Simulation summary

## an S vacancy with added F near the interface of amorphous HfO2 on monolayer WS2, 1.5 Å into the monolayer WS2 from interface 1
HISS results
remark: one site in one model; a metastable level in HSE06; the same calculation in HSE06 missed its lab check
(0/-1) charge transition level above the VBM of monolayer WS2: 1.94 eV